Calculated properties

beta-antimony dioxide in C2/c, no. 15, (100) slab, 8.7 Å thick film / r2SCAN / surface energy 1.60 J/m2
SrAlSi in P-6m2, no. 187 / PW91 / density of states within about 0.4 eV of the Fermi level 0.404 states/eV per atom
Bi3SbTe6 in Cm, no. 8, 2D form, 2-layer-thick film / PBE+D3(BJ) (remark: doubtful) / electron affinity 4.36 eV
SnGe in P-3m1, no. 164, (10-10) slab, film thickness: 3.7 Å, termination: H / PBEsol / surface energy relative to the bulk and H2 molecules 0.283 J/m²
epsilon-TiH2 in I4/mmm, (101) surface, 5.1 Å film / LDA (VWN) (remark: doubtful: it includes the strain energy of another functional's geometry) / surface energy 1.78 J/m2
MgHf2O5 in Cmcm, no. 63 / PBEsol / mean electron mass 0.48 m_e
MgCdCl4 in C2/m, sheet, 2 layers / PBEsol+D3(BJ) / electron affinity 3.93 eV
lanthanum copper oxysulfide in P-6m2, no. 187, (11-20) slab, 8.0 Å thick film / PET-MAD-S 1.6 (machine-learned potential) / surface energy 0.25 J/m2